DFT results

GW (G0W0 from r²SCAN) predicts that Ca2GaIn3Te8 (Pm, #6) ((010) biaxial strain, ε = +1.2%) has a calculated VBM–CBM gap of 1.67 eV.

LDA gives HNSr (I4mm, #107) a calculated VBM–CBM gap of 1.64 eV.

HSE06 predicts that GeMn2 (P63/mmc, #194) ((0001) biaxial strain, ε = +1%) has a calculated VBM–CBM gap of 0.00 eV.

r²SCAN+rVV10 predicts that SeSnTe (P63mc, #186) (at the lattice parameters of TiSeTe) has a calculated VBM–CBM gap of 0.00 eV.

HSE06 predicts that HfO8Si2Ti (C222, #21) (uniaxially strained by -2.25% along [010]) has a calculated VBM–CBM gap of 4.05 eV.

r²SCAN gives CNNb2W2 (P3m1, #156) a calculated VBM–CBM gap of 0.00 eV.

LDA predicts that GeSi3W2 (P4mm, #99) has a calculated VBM–CBM gap of 0.00 eV.

DD-RSH-CAM gives RbCuO (I4/mmm) a calculated VBM–CBM gap of 4.32 eV.